Computed values

Formula & Space group & experiment & Method & Enthalpy of formation [eV/atom] \\
\hline
CuCoCr4S8 & F-43m & - & DFT-r2SCAN & -0.91 \\
LiSrLaF$_6$ & P3, trigonal & - & DFT-r2SCAN & -4.08 \\
FeIr2Ge4 & C2/m & - & DFT-r2SCAN & -0.13 \\
MnAmTeO$_6$ & C2/c, monoclinic & - & r2SCAN+U & -2.10 \\
Mg2CrIr5B2 & P4/mbm & - & DFT-r2SCAN & -0.47 \\
Ba2Sr3Al5Ge & P-6m2 & - & DFT-r2SCAN & -0.38 \\
Al$_2$SnS$_4$ & Cccm, orthorhombic & - & DFT-r2SCAN & -1.01 \\
Sr$_5$Pb$_3$ZnO$_{12}$ & P$\bar{6}$2m, hexagonal & - & DFT-r2SCAN & -2.12 \\
Sc$_5$Ni$_2$Si & I4/mcm, tetragonal & - & DFT-r2SCAN & -0.48 \\
LiDySe2 & R-3m & - & DFT-r2SCAN & -1.96 \\
potassium dihydrogen phosphate & P$\bar{1}$, triclinic & KH2PO4 (I-42d): formation enthalpy -362.7 kcal/mol (298 K, relative to white phosphorus) & DFT-r2SCAN & -1.96 \\
Dy$_2$Fe$_{17}$N$_3$ & R$\bar{3}$m, rhombohedral & - & DFT-r2SCAN & -0.27 \\
C$_{24}$H$_{48}$N$_2$O$_2$ & P$\bar{1}$, triclinic & - & r2SCAN+rVV10 & -0.19 \\
Ti$_6$C$_3$O$_2$ & C2/m, monoclinic & - & DFT-r2SCAN & -1.68 \\
YFe6Sn6 & P6/mmm & - & DFT-r2SCAN & -0.08 \\
Sn$_2$SbSe$_3$ & Immm, orthorhombic & - & r2SCAN+rVV10 & -0.27 \\
ZnSb$_2$H$_4$F$_{16}$ & P$\bar{1}$, triclinic & - & r2SCAN+rVV10 & -2.24 \\
Ba$_2$PbB$_6$O$_{12}$ & R$\bar{3}$, rhombohedral & - & DFT-r2SCAN & -2.68 \\
HoRe$_2$ & P6$_3$/mmc, hexagonal & - & DFT-r2SCAN & -0.29 \\
Rb$_4$La$_3$PaTe$_8$ & R$\bar{3}$m, rhombohedral & - & r2SCAN+rVV10 & -1.58 \\
Rb$_2$AsCl$_3$F$_2$ & P$\bar{1}$, triclinic & - & r2SCAN+rVV10 & -2.12 \\
Sc$_6$Mo$_7$ & R$\bar{3}$m, rhombohedral & - & DFT-r2SCAN & 0.10 \\
Sr$_3$Pt$_2$P$_3$ & Cmcm, orthorhombic & - & DFT-r2SCAN & -1.19 \\
Ba$_2$MgPt$_2$In$_3$ & Cm, monoclinic & - & DFT-r2SCAN & -0.76 \\